First-principles data

oxygen vacancy near the a-Al2O3/a-SiO2 interface, 1.4 Å into the amorphous SiO2 from interface 2, at a site bonded to 1 Al + 1 Si, Fermi level at the VBM of amorphous Al2O3, against O2 molecules
functional: HISS
remark: one site in one model; not converged with the cell's size; not checked against measurements
formation energy (charge +1): 2.77 eV
formation energy (charge 0): 5.78 eV

SiH2Cl/IrSi(011), Si-terminated, axes b < a < c
functional: optB88-vdW//rev-vdW-DF2
remark: the same calculation in rev-vdW-DF2 missed its lab check
formation energy (against SiH4(g), HCl(g) and H2(g)): -2.32 eV

Cu(111) with adsorbed SiH2CH3
functional: rev-vdW-DF2
remark: this method missed its lab check
formation energy (against CH4(g), SiH4(g) and H2(g)): -0.35 eV

Zr(CH3NCH2)(N(CH3)2)3 adsorbed on Si-terminated ZrSi2(021) (axes c < a < b)
functional: rev-vdW-DF2
remark: this method missed its lab check
formation energy (against Zr(s), CH4(g), NH3(g) and H2(g)): 3.35 eV